Relaxed structures from a DFT study of interstitial Na at the threading edge (a-type) dislocation in ZnO (P63mc)

They can include metastable forms and reference structures, such as a clean host or a free molecule. Learned potentials proposed many of the starting structures, and made any amorphous part.

The defect in the dipole's cell (NaO340Zn340), relaxed in r2SCAN:
681
Lattice="27.3351 0 0 1.646 28.0585 -0.0001 0 0 10.4225" pbc="T T T"
Zn 19.63 0.168 0.003
Zn 23.021 0.223 -0.001
Zn 1.452 17.524 0.002
Zn 18.513 20.112 0.025
Zn 15.501 20.321 0
Zn 27.138 20.286 0.034
Zn 2.916 20.443 0
Zn 12.411 20.457 0
Zn 17.547 22.971 0.005
Zn 25.676 23.243 0.042
Zn 28.556 23.155 0.015
Zn 4.428 23.266 -0.001
Zn 19.546 25.528 0.013
Zn 16.103 25.755 -0.001
Zn 26.534 25.813 0.016
Zn 23.994 20.062 0.073
Na 23.193 22.972 1.073
O 3.337 8.892 1.943
O 9.107 9.193 1.938
O 6.177 9.267 1.924
O 10.735 11.933 1.944
O 4.558 11.992 1.938
O 7.666 12.098 1.945
O 21.299 14.058 1.948
O 22.807 16.855 1.923
O 19.803 16.991 1.946
O 21.324 19.725 1.907
O 25.23 23.037 1.872
O 19.659 0.094 1.993
O 23.009 0.141 1.989
O 16.257 0.23 1.986
O 12.82 0.448 1.982
O 26.493 0.365 1.978
O 2.604 0.547 1.978
O 9.402 0.648 1.983
O 6.02 0.681 1.982
O 21.327 2.85 1.974
O 17.981 2.874 1.978
O 24.704 2.913 1.975
O 14.588 3.014 1.976
O 0.822 3.097 1.972
O 11.153 3.238 1.979
O 4.277 3.314 1.979
O 7.712 3.465 1.993
O 19.672 5.603 1.968
O 22.993 5.61 1.967
O 16.35 5.675 1.969
O 26.346 5.702 1.965
O 12.984 5.84 1.969
O 2.425 5.899 1.964
O 9.541 6.127 1.98
O 5.897 6.225 1.983
O 21.321 8.405 1.961
O 18.144 8.454 1.961
O 24.502 8.464 1.958
O 15.015 8.607 1.958
O 27.64 8.631 1.954
O 11.965 8.823 1.952
O 19.759 11.258 1.956
O 22.865 11.263 1.956
O 16.698 11.422 1.957
O 25.937 11.423 1.955
O 13.687 11.65 1.954
O 1.597 11.705 1.95
O 18.266 14.225 1.952
O 24.363 14.19 1.951
O 15.276 14.487 1.957
O 27.325 14.541 1.958
O 12.286 14.72 1.954
O 2.999 14.759 1.952
O 6.091 14.897 1.953
O 9.225 14.884 1.954
O 16.853 17.323 1.962
O 25.711 17.391 1.973
O 1.427 17.548 1.963
O 13.847 17.53 1.96
O 4.517 17.687 1.96
O 7.656 17.734 1.96
O 10.784 17.679 1.96
O 18.516 20.161 1.981
O 23.944 20.232 2.012
O 15.503 20.334 1.963
O 27.085 20.318 1.987
O 2.887 20.451 1.964
O 6.066 20.528 1.964
O 9.252 20.53 1.964
O 12.41 20.461 1.964
O 21.023 22.665 1.995
O 17.593 22.961 1.988
O 14.265 23.145 1.977
O 28.43 23.126 1.979
O 4.39 23.248 1.973
O 7.68 23.291 1.971
O 10.968 23.256 1.972
O 22.988 25.325 1.99
O 19.548 25.494 2.008
O 16.105 25.732 1.986
O 26.518 25.721 1.989
O 2.599 25.868 1.976
O 12.708 25.922 1.98
O 5.989 25.99 1.976
O 9.347 26.009 1.977
Zn 19.65 1.995 2.596
Zn 23.024 2.046 2.594
Zn 16.25 2.12 2.597
Zn 26.476 2.248 2.595
Zn 12.819 2.333 2.596
Zn 2.598 2.432 2.594
Zn 9.385 2.54 2.596
Zn 6.026 2.572 2.597
Zn 21.333 4.728 2.594
Zn 17.995 4.754 2.594
Zn 24.688 4.796 2.591
Zn 14.631 4.89 2.593
Zn 0.76 4.971 2.59
Zn 11.211 5.111 2.595
Zn 4.217 5.186 2.596
Zn 7.709 5.366 2.599
Zn 16.533 7.534 2.598
Zn 19.719 7.468 2.598
Zn 22.929 7.476 2.597
Zn 26.123 7.559 2.594
Zn 1.916 7.711 2.591
Zn 13.413 7.669 2.595
Zn 4.909 7.918 2.59
Zn 10.387 7.853 2.595
Zn 18.176 10.306 2.601
Zn 21.314 10.259 2.6
Zn 24.453 10.317 2.599
Zn 15.111 10.46 2.597
Zn 27.534 10.482 2.594
Zn 3.19 10.737 2.584
Zn 12.101 10.673 2.589
Zn 9.152 11.023 2.603
Zn 6.139 11.086 2.598
Zn 19.73 13.098 2.599
Zn 22.873 13.105 2.598
Zn 16.68 13.27 2.597
Zn 25.963 13.267 2.596
Zn 13.691 13.504 2.591
Zn 1.583 13.56 2.589
Zn 4.589 13.826 2.598
Zn 10.701 13.773 2.598
Zn 7.654 13.929 2.604
Zn 21.265 15.88 2.599
Zn 24.433 16.019 2.598
Zn 18.215 16.06 2.599
Zn 15.266 16.339 2.597
Zn 27.312 16.401 2.599
Zn 3.02 16.602 2.601
Zn 12.263 16.567 2.599
Zn 6.102 16.74 2.603
Zn 9.203 16.727 2.603
Zn 22.832 18.637 2.566
Zn 19.786 18.806 2.603
Zn 16.929 19.173 2.607
Zn 25.57 19.268 2.622
Zn 1.367 19.396 2.605
Zn 13.912 19.382 2.6
Zn 4.501 19.539 2.599
Zn 10.811 19.531 2.6
Zn 7.661 19.587 2.6
Zn 19.176 21.928 2.602
Zn 15.873 22.165 2.591
Zn 26.793 22.158 2.601
Zn 2.777 22.307 2.597
Zn 12.588 22.314 2.594
Zn 6.049 22.389 2.597
Zn 9.316 22.39 2.596
Zn 21.187 24.575 2.649
Zn 17.756 24.827 2.609
Zn 24.87 24.798 2.635
Zn 14.357 25.015 2.598
Zn 28.271 24.993 2.598
Zn 4.326 25.119 2.596
Zn 11.005 25.126 2.597
Zn 7.673 25.161 2.597
Zn 22.987 27.282 2.6
Zn 19.565 27.396 2.607
Zn 16.128 27.615 2.6
Zn 26.455 27.595 2.609
Zn 2.574 27.748 2.597
Zn 12.71 27.804 2.597
Zn 5.99 27.871 2.595
Zn 9.349 27.887 2.598
Zn 7.617 8.345 2.763
Zn 22.189 21.205 2.8
O 4.889 7.914 4.541
O 3.196 10.737 4.549
O 6.155 11.043 4.542
O 21.267 15.881 4.549
O 22.826 18.664 4.513
O 19.649 2.014 4.585
O 16.252 2.134 4.585
O 23.028 2.063 4.581
O 12.822 2.347 4.584
O 26.469 2.259 4.58
O 2.594 2.446 4.582
O 9.39 2.538 4.589
O 6.021 2.57 4.588
O 21.334 4.742 4.574
O 17.997 4.769 4.575
O 24.686 4.813 4.572
O 14.635 4.904 4.575
O 0.754 4.985 4.571
O 11.211 5.124 4.581
O 4.22 5.202 4.581
O 7.718 5.324 4.598
O 16.536 7.538 4.563
O 19.719 7.475 4.565
O 22.926 7.484 4.563
O 26.117 7.566 4.558
O 1.907 7.712 4.551
O 13.416 7.67 4.558
O 10.389 7.851 4.551
O 7.598 8.043 4.604
O 18.173 10.306 4.563
O 21.312 10.262 4.563
O 24.454 10.317 4.561
O 15.106 10.455 4.561
O 27.538 10.477 4.557
O 12.093 10.668 4.555
O 9.129 10.97 4.551
O 19.726 13.098 4.559
O 22.875 13.104 4.559
O 16.674 13.266 4.561
O 25.972 13.261 4.558
O 13.679 13.494 4.56
O 1.598 13.551 4.558
O 10.684 13.75 4.557
O 4.604 13.808 4.553
O 7.653 13.906 4.556
O 24.436 16.016 4.554
O 18.226 16.067 4.559
O 15.265 16.33 4.565
O 27.327 16.387 4.569
O 3.031 16.593 4.565
O 12.256 16.553 4.565
O 6.107 16.729 4.563
O 9.2 16.714 4.564
O 19.848 18.838 4.553
O 16.958 19.166 4.573
O 25.602 19.237 4.594
O 1.369 19.392 4.574
O 13.923 19.372 4.571
O 4.503 19.534 4.568
O 10.814 19.523 4.57
O 7.662 19.581 4.569
O 19.22 21.933 4.607
O 15.884 22.162 4.585
O 26.795 22.16 4.587
O 2.765 22.308 4.579
O 12.591 22.312 4.579
O 6.042 22.391 4.576
O 9.315 22.39 4.577
O 21.236 24.568 4.644
O 17.775 24.831 4.604
O 24.79 24.776 4.614
O 14.365 25.021 4.589
O 28.243 25.004 4.591
O 4.313 25.126 4.583
O 11.007 25.131 4.583
O 7.669 25.167 4.582
O 22.986 27.312 4.597
O 19.57 27.401 4.602
O 16.133 27.626 4.591
O 26.44 27.585 4.595
O 2.564 27.76 4.586
O 12.713 27.812 4.587
O 5.983 27.879 4.584
O 9.348 27.894 4.586
O 22.425 21.417 4.696
Zn 5.956 6.279 5.14
Zn 19.647 0.137 5.203
Zn 23.007 0.187 5.199
Zn 16.249 0.256 5.207
Zn 26.495 0.391 5.205
Zn 12.816 0.469 5.203
Zn 2.607 0.571 5.201
Zn 6.019 0.69 5.201
Zn 9.401 0.656 5.201
Zn 17.975 2.899 5.198
Zn 21.327 2.876 5.2
Zn 24.707 2.943 5.193
Zn 14.584 3.035 5.196
Zn 0.825 3.122 5.192
Zn 4.283 3.339 5.191
Zn 11.149 3.257 5.193
Zn 7.711 3.447 5.195
Zn 19.67 5.614 5.194
Zn 22.996 5.622 5.191
Zn 16.343 5.683 5.188
Zn 26.354 5.713 5.181
Zn 12.969 5.846 5.174
Zn 2.447 5.909 5.163
Zn 9.506 6.147 5.153
Zn 21.321 8.405 5.2
Zn 18.144 8.451 5.199
Zn 24.502 8.46 5.196
Zn 15.016 8.597 5.195
Zn 27.637 8.62 5.192
Zn 11.97 8.814 5.192
Zn 3.322 8.887 5.187
Zn 9.081 9.146 5.207
Zn 6.176 9.232 5.196
Zn 19.755 11.252 5.206
Zn 22.867 11.255 5.206
Zn 16.691 11.414 5.201
Zn 25.944 11.411 5.201
Zn 13.681 11.637 5.196
Zn 1.601 11.693 5.191
Zn 10.72 11.909 5.197
Zn 4.567 11.973 5.194
Zn 7.665 12.08 5.205
Zn 21.297 14.048 5.21
Zn 18.259 14.221 5.205
Zn 24.373 14.177 5.208
Zn 15.263 14.472 5.199
Zn 27.341 14.522 5.195
Zn 3.013 14.745 5.201
Zn 12.272 14.703 5.201
Zn 6.096 14.887 5.205
Zn 9.219 14.872 5.206
Zn 22.808 16.865 5.194
Zn 19.811 16.999 5.209
Zn 16.847 17.308 5.206
Zn 25.729 17.353 5.207
Zn 1.442 17.535 5.213
Zn 13.839 17.517 5.207
Zn 4.527 17.681 5.209
Zn 7.658 17.73 5.209
Zn 10.78 17.671 5.209
Zn 18.534 20.141 5.209
Zn 15.51 20.324 5.216
Zn 27.107 20.303 5.226
Zn 2.898 20.448 5.214
Zn 6.07 20.529 5.208
Zn 9.256 20.53 5.209
Zn 12.414 20.457 5.211
Zn 17.595 22.963 5.213
Zn 28.442 23.142 5.206
Zn 14.269 23.151 5.209
Zn 4.391 23.258 5.206
Zn 7.681 23.3 5.206
Zn 10.971 23.263 5.207
Zn 22.967 25.425 5.24
Zn 19.541 25.523 5.237
Zn 26.507 25.738 5.235
Zn 16.104 25.75 5.215
Zn 2.596 25.889 5.212
Zn 12.707 25.935 5.207
Zn 5.987 26.005 5.205
Zn 9.347 26.02 5.205
Zn 21.372 19.745 5.277
Zn 23.981 20.098 5.271
Zn 20.997 22.697 5.288
Zn 25.306 23.085 5.386
O 9.107 9.193 7.149
O 6.177 9.266 7.135
O 4.558 11.991 7.149
O 22.804 16.883 7.137
O 19.644 0.124 7.195
O 16.256 0.233 7.199
O 23.016 0.166 7.191
O 12.821 0.447 7.193
O 26.484 0.352 7.19
O 2.6 0.543 7.189
O 9.402 0.647 7.194
O 6.019 0.68 7.193
O 17.974 2.885 7.186
O 21.328 2.858 7.186
O 24.709 2.921 7.183
O 14.587 3.016 7.187
O 0.819 3.093 7.183
O 11.153 3.238 7.19
O 4.276 3.312 7.19
O 7.712 3.465 7.204
O 19.671 5.607 7.179
O 22.995 5.614 7.177
O 16.347 5.68 7.179
O 26.348 5.705 7.176
O 12.984 5.841 7.18
O 2.424 5.898 7.175
O 9.541 6.127 7.191
O 5.896 6.224 7.194
O 21.322 8.408 7.171
O 18.144 8.457 7.171
O 24.503 8.466 7.169
O 15.015 8.61 7.169
O 27.64 8.632 7.165
O 11.964 8.823 7.162
O 3.337 8.89 7.154
O 19.76 11.263 7.167
O 22.865 11.266 7.167
O 16.699 11.427 7.168
O 25.936 11.425 7.166
O 1.599 11.703 7.161
O 13.687 11.65 7.165
O 10.735 11.933 7.155
O 7.667 12.098 7.156
O 21.3 14.066 7.16
O 18.271 14.236 7.166
O 24.36 14.196 7.164
O 15.277 14.487 7.167
O 27.329 14.534 7.167
O 12.287 14.72 7.165
O 3.001 14.757 7.162
O 6.092 14.896 7.164
O 9.225 14.883 7.165
O 19.814 17.019 7.16
O 16.854 17.321 7.172
O 25.723 17.375 7.182
O 1.433 17.544 7.174
O 13.848 17.529 7.172
O 4.52 17.687 7.17
O 7.658 17.734 7.171
O 10.785 17.679 7.171
O 21.353 19.826 7.198
O 18.517 20.15 7.166
O 23.991 20.183 7.215
O 15.505 20.332 7.177
O 27.1 20.3 7.18
O 2.892 20.45 7.177
O 6.068 20.528 7.174
O 9.253 20.53 7.175
O 12.411 20.46 7.175
O 25.09 22.931 7.24
O 17.595 22.957 7.194
O 14.266 23.144 7.186
O 28.415 23.122 7.174
O 4.386 23.247 7.179
O 7.679 23.291 7.181
O 10.968 23.256 7.182
O 22.969 25.421 7.242
O 19.561 25.496 7.23
O 16.111 25.729 7.201
O 26.472 25.674 7.213
O 2.584 25.859 7.195
O 12.709 25.921 7.192
O 5.985 25.988 7.188
O 9.346 26.008 7.189
O 21.006 22.688 7.282
Zn 19.643 2.015 7.805
Zn 16.249 2.122 7.807
Zn 23.031 2.059 7.804
Zn 26.472 2.239 7.802
Zn 12.819 2.333 7.806
Zn 2.596 2.429 7.804
Zn 9.384 2.54 7.807
Zn 6.025 2.571 7.807
Zn 21.334 4.735 7.804
Zn 17.992 4.762 7.805
Zn 24.691 4.801 7.802
Zn 14.63 4.892 7.804
Zn 0.759 4.967 7.8
Zn 11.211 5.11 7.806
Zn 4.216 5.185 7.806
Zn 7.709 5.365 7.81
Zn 16.533 7.537 7.809
Zn 19.719 7.471 7.809
Zn 22.929 7.479 7.808
Zn 26.123 7.561 7.806
Zn 1.915 7.71 7.802
Zn 13.413 7.67 7.806
Zn 4.91 7.916 7.801
Zn 10.387 7.853 7.805
Zn 18.177 10.309 7.811
Zn 21.314 10.262 7.811
Zn 24.452 10.319 7.81
Zn 15.113 10.463 7.808
Zn 27.534 10.483 7.805
Zn 3.191 10.735 7.795
Zn 12.102 10.673 7.8
Zn 9.152 11.023 7.814
Zn 6.139 11.085 7.808
Zn 19.732 13.103 7.81
Zn 22.871 13.109 7.81
Zn 16.685 13.276 7.807
Zn 25.96 13.27 7.806
Zn 13.692 13.504 7.802
Zn 1.586 13.556 7.8
Zn 4.591 13.824 7.808
Zn 10.701 13.773 7.809
Zn 7.654 13.929 7.816
Zn 21.269 15.891 7.804
Zn 24.425 16.028 7.806
Zn 18.228 16.074 7.81
Zn 15.269 16.339 7.808
Zn 27.322 16.391 7.81
Zn 3.025 16.6 7.811
Zn 12.264 16.567 7.81
Zn 6.104 16.74 7.814
Zn 9.204 16.727 7.814
Zn 22.822 18.668 7.796
Zn 19.817 18.84 7.816
Zn 16.939 19.173 7.813
Zn 25.602 19.242 7.837
Zn 1.375 19.392 7.817
Zn 13.913 19.382 7.811
Zn 4.505 19.539 7.81
Zn 10.812 19.531 7.811
Zn 7.662 19.588 7.811
Zn 22.459 21.402 7.848
Zn 19.192 21.908 7.77
Zn 26.784 22.142 7.763
Zn 15.878 22.166 7.795
Zn 2.765 22.311 7.791
Zn 12.589 22.314 7.802
Zn 6.044 22.39 7.803
Zn 9.315 22.391 7.805
Zn 21.241 24.579 7.843
Zn 24.77 24.746 7.824
Zn 17.769 24.82 7.817
Zn 14.359 25.013 7.808
Zn 28.246 24.982 7.804
Zn 4.32 25.116 7.804
Zn 11.006 25.125 7.807
Zn 7.671 25.16 7.807
Zn 22.983 27.347 7.795
Zn 19.568 27.398 7.814
Zn 16.129 27.613 7.81
Zn 26.441 27.565 7.796
Zn 2.568 27.743 7.803
Zn 12.71 27.804 7.807
Zn 5.988 27.87 7.805
Zn 9.348 27.887 7.809
Zn 7.617 8.345 7.974
O 22.839 18.661 9.739
O 26.978 22.122 9.744
O 19.643 2.034 9.796
O 16.251 2.136 9.796
O 23.031 2.088 9.793
O 12.821 2.349 9.795
O 26.474 2.276 9.788
O 2.596 2.45 9.793
O 9.39 2.539 9.8
O 6.022 2.571 9.799
O 17.994 4.776 9.786
O 21.332 4.753 9.784
O 24.688 4.823 9.783
O 14.634 4.906 9.786
O 0.757 4.992 9.781
O 11.211 5.124 9.792
O 4.222 5.203 9.792
O 7.719 5.325 9.809
O 16.535 7.541 9.774
O 19.719 7.479 9.776
O 22.926 7.488 9.774
O 26.118 7.569 9.77
O 1.908 7.714 9.761
O 13.416 7.671 9.769
O 4.89 7.914 9.753
O 10.389 7.851 9.762
O 7.599 8.042 9.815
O 18.173 10.307 9.773
O 21.312 10.264 9.774
O 24.454 10.319 9.772
O 15.106 10.456 9.772
O 27.539 10.477 9.768
O 3.196 10.737 9.759
O 12.093 10.668 9.766
O 6.157 11.042 9.753
O 9.13 10.969 9.762
O 19.726 13.098 9.769
O 22.875 13.105 9.771
O 16.675 13.267 9.771
O 25.973 13.261 9.769
O 1.599 13.549 9.769
O 13.678 13.492 9.771
O 10.685 13.749 9.769
O 4.607 13.805 9.764
O 7.654 13.904 9.767
O 21.266 15.881 9.755
O 24.438 16.017 9.763
O 18.23 16.07 9.77
O 15.262 16.325 9.776
O 27.332 16.382 9.782
O 3.039 16.586 9.775
O 12.255 16.551 9.776
O 6.112 16.725 9.774
O 9.201 16.712 9.775
O 19.844 18.845 9.767
O 16.945 19.156 9.783
O 25.625 19.237 9.814
O 1.393 19.379 9.788
O 13.915 19.368 9.782
O 4.517 19.527 9.78
O 10.814 19.521 9.781
O 7.668 19.579 9.78
O 19.124 21.902 9.789
O 15.859 22.16 9.792
O 2.828 22.301 9.775
O 12.585 22.311 9.789
O 6.063 22.388 9.783
O 9.32 22.389 9.786
O 17.776 24.831 9.816
O 24.794 24.821 9.832
O 14.363 25.022 9.799
O 28.246 25.005 9.807
O 4.32 25.13 9.793
O 11.007 25.133 9.794
O 7.672 25.169 9.792
O 19.572 27.407 9.814
O 22.985 27.387 9.802
O 16.132 27.629 9.801
O 26.446 27.631 9.789
O 2.567 27.769 9.794
O 12.713 27.814 9.798
O 5.985 27.883 9.794
O 9.348 27.896 9.796
O 22.427 21.473 9.861
O 21.255 24.557 9.873
Zn 16.248 0.259 10.417
Zn 26.507 0.414 10.415
Zn 12.816 0.471 10.414
Zn 2.611 0.577 10.412
Zn 6.021 0.693 10.412
Zn 9.402 0.657 10.413
Zn 17.968 2.91 10.412
Zn 21.324 2.888 10.409
Zn 14.582 3.037 10.407
Zn 24.713 2.956 10.406
Zn 0.831 3.131 10.403
Zn 4.286 3.342 10.402
Zn 11.149 3.257 10.404
Zn 7.712 3.448 10.407
Zn 19.668 5.619 10.406
Zn 22.996 5.627 10.403
Zn 16.34 5.687 10.4
Zn 26.357 5.718 10.393
Zn 12.968 5.847 10.385
Zn 2.45 5.912 10.374
Zn 9.506 6.147 10.364
Zn 5.957 6.28 10.351
Zn 21.321 8.407 10.411
Zn 18.142 8.453 10.411
Zn 24.502 8.462 10.408
Zn 15.015 8.599 10.407
Zn 27.638 8.622 10.403
Zn 11.97 8.814 10.404
Zn 3.324 8.887 10.398
Zn 9.081 9.145 10.419
Zn 6.177 9.232 10.408
Zn 19.755 11.253 10.418
Zn 22.867 11.256 10.418
Zn 16.692 11.415 10.412
Zn 25.944 11.411 10.412
Zn 13.681 11.636 10.408
Zn 1.601 11.692 10.403
Zn 10.72 11.908 10.408
Zn 4.569 11.971 10.405
Zn 7.666 12.079 10.416
Zn 21.296 14.049 10.42
Zn 18.26 14.224 10.413
Zn 24.374 14.177 10.418
Zn 15.262 14.469 10.411
Zn 27.342 14.518 10.408
Zn 3.016 14.739 10.413
Zn 12.272 14.702 10.412
Zn 6.098 14.884 10.417
Zn 9.22 14.871 10.417
Zn 22.806 16.858 10.403
Zn 19.816 17.006 10.418
Zn 16.843 17.3 10.417
Zn 25.735 17.345 10.421
Zn 13.838 17.514 10.418
Zn 4.532 17.676 10.421
Zn 7.661 17.728 10.42
Zn 10.78 17.67 10.42
Zn 21.381 19.806 10.388
Zn 6.079 20.529 10.42
Zn 9.258 20.531 10.421
Zn 20.819 22.665 10.366
Zn 14.255 23.155 10.421
Zn 7.692 23.303 10.418
Zn 10.971 23.266 10.419
Zn 22.959 25.541 10.405
Zn 2.607 25.902 10.418
Zn 12.707 25.938 10.417
Zn 5.993 26.011 10.415
Zn 9.349 26.023 10.416
